Simulation summary

S₂V [P3̄m1, #164] by PBEsol+DMFT -> maximum PM-phase persistent d-shell moment 0.351 μ_B, largest instantaneous d-electron local moment 1.821 μ_B, quasi-particle mass in units of the bare band mass 1.356
Cu₂O₅Ru [I4mm, #107], (001)-plane biaxial strain: -0.8% by PBEsol+DMFT -> maximum PM-phase persistent d-shell moment 0.831 μ_B, largest instantaneous d-electron local moment 1.507 μ_B
MAX-phase CGaV₂ by PBEsol+DMFT -> maximum PM-phase persistent d-shell moment 0.146 μ_B, largest instantaneous d-electron local moment 1.794 μ_B, quasi-particle mass in units of the bare band mass 1.214
Ta2Mn3Al [Cmmm], +2.4% biaxial strain in the (001) plane, other dimensions held by PBEsol+DMFT -> maximum PM-phase persistent d-shell moment 0.760 μ_B, largest instantaneous d-electron local moment 2.006 μ_B, quasi-particle mass in units of the bare band mass 1.729
C₄HgN₄NiS₄ [I4̄, #82] by PBEsol+DMFT -> maximum PM-phase persistent d-shell moment 1.817 μ_B, largest instantaneous d-electron local moment 1.891 μ_B
HfZrTi6N8 [Fmmm] by PBEsol+DMFT -> maximum PM-phase persistent d-shell moment 0.104 μ_B, largest instantaneous d-electron local moment 1.443 μ_B, quasi-particle mass in units of the bare band mass 1.185
Co6Fe3Al2In [Immm], -2.25% uniaxial strain along [100] by PBEsol+DMFT -> maximum PM-phase persistent d-shell moment 2.540 μ_B, largest instantaneous d-electron local moment 2.752 μ_B
FeVAs2O8F2 [P-1] by PBEsol+DMFT -> maximum PM-phase persistent d-shell moment 4.651 μ_B, largest instantaneous d-electron local moment 4.686 μ_B
Co₈Fe₃Ir₃ [Cmmm, #65], -3% [010] uniaxial strain by PBEsol+DMFT -> maximum PM-phase persistent d-shell moment 1.674 μ_B, largest instantaneous d-electron local moment 2.341 μ_B, quasi-particle mass in units of the bare band mass 2.216
AlNi₂Ta [P4/mmm, #123] by PBEsol+DMFT -> maximum PM-phase persistent d-shell moment 0.062 μ_B, largest instantaneous d-electron local moment 1.002 μ_B, quasi-particle mass in units of the bare band mass 1.183
Cu₄In₃Ni [P3m1, #156] by PBEsol+DMFT -> maximum PM-phase persistent d-shell moment 0.321 μ_B, largest instantaneous d-electron local moment 0.990 μ_B, quasi-particle mass in units of the bare band mass 1.550
RuCo2PdNi4 [Pmmm] by PBEsol+DMFT -> maximum PM-phase persistent d-shell moment 0.887 μ_B, largest instantaneous d-electron local moment 1.664 μ_B, quasi-particle mass in units of the bare band mass 2.078
B2 MnNi [Pm3̄m, #221], (001)-plane biaxial strain: +0.5% by PBEsol+DMFT -> maximum PM-phase persistent d-shell moment 3.529 μ_B, largest instantaneous d-electron local moment 3.681 μ_B
Co₅Ga₆Mn [Immm, #71] by PBEsol+DMFT -> maximum PM-phase persistent d-shell moment 1.436 μ_B, largest instantaneous d-electron local moment 2.308 μ_B, quasi-particle mass in units of the bare band mass 2.075
AlCV₂ MAX phase [P6₃/mmc, #194] by PBEsol+DMFT -> maximum PM-phase persistent d-shell moment 0.114 μ_B, largest instantaneous d-electron local moment 1.791 μ_B, quasi-particle mass in units of the bare band mass 1.215
Hf3VFe4 [P4/mmm] by PBEsol+DMFT -> maximum PM-phase persistent d-shell moment 0.504 μ_B, largest instantaneous d-electron local moment 1.890 μ_B, quasi-particle mass in units of the bare band mass 1.612
MnZn₁₂ [Im3̄, #204] by PBEsol+DMFT -> maximum PM-phase persistent d-shell moment 2.499 μ_B, largest instantaneous d-electron local moment 2.892 μ_B
Ta2Ru [C2/m] by PBEsol+DMFT -> maximum PM-phase persistent d-shell moment 0.093 μ_B, largest instantaneous d-electron local moment 1.522 μ_B, quasi-particle mass in units of the bare band mass 1.062
Hf3VNi4 [P4/mmm] by PBEsol+DMFT -> maximum PM-phase persistent d-shell moment 1.423 μ_B, largest instantaneous d-electron local moment 2.330 μ_B, quasi-particle mass in units of the bare band mass 1.828
LiLuNiPb [F4̄3m, #216], (001)-plane biaxial strain: +0.5% by PBEsol+DMFT -> maximum PM-phase persistent d-shell moment 0.019 μ_B, largest instantaneous d-electron local moment 0.975 μ_B
IrNi₂PtTi₂Zn₂ [P4̄m2, #115] by PBEsol+DMFT -> maximum PM-phase persistent d-shell moment 0.125 μ_B, largest instantaneous d-electron local moment 1.591 μ_B, quasi-particle mass in units of the bare band mass 1.253
HfNbO₆Pb₂ [I4mm, #107] by PBEsol+DMFT -> maximum PM-phase persistent d-shell moment 0.562 μ_B, largest instantaneous d-electron local moment 1.475 μ_B, quasi-particle mass in units of the bare band mass 1.702
Ca4V3O10 [I4/mmm] by PBEsol+DMFT -> maximum PM-phase persistent d-shell moment 0.776 μ_B, largest instantaneous d-electron local moment 1.695 μ_B, quasi-particle mass in units of the bare band mass 2.019
AgCr₄MnSe₈ [F4̄3m, #216] by PBEsol+DMFT -> maximum PM-phase persistent d-shell moment 4.240 μ_B, largest instantaneous d-electron local moment 4.316 μ_B
CV₂ [P3̄m1, #164], +1.2% [0001] uniaxial strain by PBEsol+DMFT -> maximum PM-phase persistent d-shell moment 0.084 μ_B, largest instantaneous d-electron local moment 1.773 μ_B, quasi-particle mass in units of the bare band mass 1.213
V6NiGa [Pm-3] by PBEsol+DMFT -> maximum PM-phase persistent d-shell moment 0.401 μ_B, largest instantaneous d-electron local moment 1.927 μ_B, quasi-particle mass in units of the bare band mass 1.433
Co₂In₃Mn [P4/mmm, #123] by PBEsol+DMFT -> maximum PM-phase persistent d-shell moment 3.432 μ_B, largest instantaneous d-electron local moment 3.587 μ_B
BaO₆V₄ [P4/mmm, #123] by PBEsol+DMFT -> maximum PM-phase persistent d-shell moment 0.882 μ_B, largest instantaneous d-electron local moment 1.909 μ_B, quasi-particle mass in units of the bare band mass 1.923
Ge₂NbSi₂W [C2/m, #12], 2.5 GPa by PBEsol+DMFT -> maximum PM-phase persistent d-shell moment 0.077 μ_B, largest instantaneous d-electron local moment 1.718 μ_B, quasi-particle mass in units of the bare band mass 1.044
CrPbRh₂ [I4/mmm, #139], (001)-plane biaxial strain: +1% by PBEsol+DMFT -> maximum PM-phase persistent d-shell moment 3.804 μ_B, largest instantaneous d-electron local moment 3.985 μ_B
Au₂CoGaSc₄ [R3̄m, #166] by PBEsol+DMFT -> maximum PM-phase persistent d-shell moment 0.299 μ_B, largest instantaneous d-electron local moment 1.471 μ_B, quasi-particle mass in units of the bare band mass 1.115
CaCo₂Ge₂ [I4/mmm, #139] by PBEsol+DMFT -> maximum PM-phase persistent d-shell moment 0.121 μ_B, largest instantaneous d-electron local moment 1.392 μ_B, quasi-particle mass in units of the bare band mass 1.296